Simulation summary

We ran r²SCAN on RbAlAsH (P63mc) and found that its m_h* (harmonic average over directions) is 0.385 m_0, its G_H is 24.73 GPa, its E_VRH is 60.84 GPa, its C11 is 82.16 GPa and its C12 is 30.19 GPa. We ran r2SCAN+D3(BJ) on ordered NbTe0.25S1.75 (P3m1) (strained +1.12% in shear between [11-20] and [0001]) and found that its mean distance to the closest neighbouring atom is 2.493 Å, its shortest Nb–X distance (X in the first shell) is 2.462 Å and its maximum first-shell bond length around niobium is 2.790 Å. We ran LAK on WMo4Si3 (I4/mcm) and found that its R(589 nm) is 50.69 %, its index of refraction n for 589 nm light is 3.396, its optical extinction coefficient at a wavelength of 589 nm is 2.868, its index of refraction n for 193 nm light is 2.127 and its optical extinction coefficient at a wavelength of 193 nm is 2.079. When HfWN2 (P-6) is calculated with HSE06, the calculated energy band gap is 0.00 eV. We ran PET-OMat-S (machine-learned potential) on FeCo5Ge3 (P63/mcm) and found that its frequency of the lowest Γ-point optical mode (negative values denote imaginary frequencies) is 50.25 cm^-1. We ran PBEsol on Nb6NiGa (Pm-3) and found that its density of electronic states g(E) within roughly 0.2 eV on either side of the Fermi level is 1.416 states/eV per atom. When Nb3Si4C7 (R3m) is calculated with SevenNet-0 (machine-learned potential), the atomic volume is 12.1 A^3/atom. We ran HSE06 on MgCd2Hg2Se5 (R3m) and found that its calculated energy band gap is 0.85 eV. When Cu2SnBi (P3m1) is calculated with N12 (remark: doubtful: it includes the strain energy of another functional's geometry), the energy difference ΔE with respect to the P-3m1 arrangement having 50% dissimilar-atom pairs is -1.513 meV/atom. When Ru2Co3Ni (Pm) (at p = 3 GPa) is calculated with PBEsol, the net magnetization is 0.70 μB per atom. We ran BEEF-vdW on Nb2Re2S5Te3 (P3m1) (-1% biaxial strain in the (0001) plane) and found that its atomic volume is 21.5 A^3/atom. We ran r2SCAN+D3(BJ) on C12H14N4O6Hg (P-1) (lattice fixed to that of C12H14N4O6Zn) (remark: doubtful) and found that its m_h* (harmonic average over directions) is 3.623 m_0. We ran SevenNet-l3i5 (machine-learned potential) on NiMo5Ir2 (P-4m2) and found that its atomic volume is 15.1 A^3/atom. We ran GAM on Mg5NiIn (P4/mmm) and found that its bulk modulus is 48 GPa. When ordered AlAs0.75Sb0.25 (R3m) (under uniaxial strain of -1% in the [0001] direction) is calculated with HSE06, the atomic volume is 24.3 A^3/atom. When Sr2Si3 (Cmcm) ((001)-plane biaxial strain: -1.2%) is calculated with r²SCAN, the energy relative to the unstrained structure is 2.130 meV/atom and the direction-averaged in-plane stress σ_ip (positive for tension) is -0.979 GPa. We ran r²SCAN on Cs4MgCdGe2 (C2/m) and found that its bulk modulus is 13 GPa. When Ba5Mg (P-62m) is calculated with HISS, the frequency of the lowest Γ-point optical mode (negative values denote imaginary frequencies) is 28.30 cm^-1. We ran r²SCAN on AgAuZnSiS4 (I-4) ((001)-plane biaxial strain: +1%) and found that its electron effective mass is 0.20 m_0. When Zr5MoSi4 (P4/m) is calculated with r²SCAN, the calculated energy band gap is 0.00 eV. When CsOsF6 (R-3m) is calculated with HSE06 (remark: doubtful: it includes the strain energy of another functional's geometry), the heat of formation is -2.26 eV atom⁻¹. We ran r²SCAN on Rh7Zn (Fm-3m) and found that its density of electronic states g(E) within roughly 0.2 eV on either side of the Fermi level is 0.942 states/eV per atom, its G_H is 138.8 GPa, its E_VRH is 353.3 GPa, its C11 is 386.4 GPa, its C12 is 195.5 GPa and its C44 is 178.3 GPa. When YPd4Cu2Si (R-3m) ((0001)-plane biaxial strain: +1.5%) is calculated with r²SCAN (remark: doubtful), the energy relative to the unstrained structure is 4.625 meV/atom. We ran r²SCAN on NbMoC2 (P-6m2) and found that its a is 2.978 Å, its cell length c is 5.694 Å, its density is 8.085 g/cm3 and its mean distance to the closest neighbouring atom is 2.212 Å. We ran PBEsol on Cu3PTe2S2 (Pc) and found that its density is 5.455 g/cm3, its mean distance to the closest neighbouring atom is 2.271 Å, its a is 6.348 Å, its length of lattice vector b is 6.745 Å, its cell length c is 9.895 Å and its β (conventional cell) is 129.0 deg. When Mg2Ti2Ir2InAl (P-4m2) ((001)-plane biaxial strain: +0.5%) is calculated with HSE06, the a is 4.455 Å, the cell length c is 6.315 Å, the density is 8.883 g/cm3, the mean distance to the closest neighbouring atom is 2.703 Å, the shortest Ti–X distance (X in the first shell) is 2.675 Å and the maximum first-shell bond length around titanium is 3.157 Å. We ran LDA on C7H7BrN2O (P-1) (remark: doubtful: it includes the strain energy of another functional's geometry) and found that its heat of formation is -0.31 eV atom⁻¹. When SnO (I4/m) is calculated with r2SCAN+rVV10, the electron effective mass is 0.65 m_0. When Ru2Si (P63/mmc) is calculated with WC, the calculated energy band gap is 0.00 eV. We ran PBEsol on RbSmO2 (R-3m) and found that its net magnetization is 1.25 μB per atom. We ran PBEsol+DMFT on LaCo (P63/mmc) and found that its maximum dynamically screened moment of a d shell in the paramagnetic state is 0.437 μ_B, its largest instantaneous d-shell moment m_inst is 1.472 μ_B and its quasi-particle mass in units of the bare band mass is 1.774. We ran PBEsol on Al4Bi2SeS (I-4m2) and found that its heat of formation is -0.18 eV atom⁻¹.